| Crystal | Symmetry | Case | Functional | Calculated band gap Eg [eV] | experiment |
|---|---|---|---|---|---|
| Hf3TaBi2As2 | P3m1 | - | HSEsol | 0.0 | - |
| AgFeI4 | C2 | - | PBEsol | 0.5 | - |
| CH7N7O4 | Pc | -0.75% biaxial strain in the (001) plane | r2SCAN+D4 | 2.6 | - |
| Mn3Pt5 | P2/m | -1% biaxial strain in the (001) plane | HSE06 | 0.0 | - |
| BaFeO2H | P4/mmm | - | LDA | 0.0 | - |
| Mo3Se2S2 | C2/m | - | BEEF-vdW | 0.0 | - |
| K2CdSiTe4 | Fmm2 | - | DD-PBE0+SOC | 1.3 | - |
| IrWO4 | I4_1md | +1.6% uniaxial strain along [100], other dimensions held | PBEsol | 0.0 | - |
| ZrTiV3Pt | R3m | - | HSE03 | 0.0 | - |
| cubic Heusler Mn3Ge | - | - | HSE06 | 0.0 | Mn3Ge (phase not stated): band gap 0 eV (a metal, no gap) |
| CsNa2VO4 | I-42m | - | HSE06 | 5.3 | - |
| MgY2Ni4Si3 | P-4m2 | +1.5% biaxial strain in the (110) plane | PBEsol | 0.0 | - |
| ZrWS4 | P2/m | - | vdW-DF-cx | 0.0 | - |
| CdSnBi2 | Fm-3m | - | HSEsol | 0.0 | - |
| BiNS2F6 | Cmmm | +1.5% shear strain between [100] and [010] | evGW0@r2SCAN | 5.6 | - |
| Mg2SeS | P-4m2 | -3% uniaxial strain along [100], other dimensions held | DD-r2SCANH | 4.7 | - |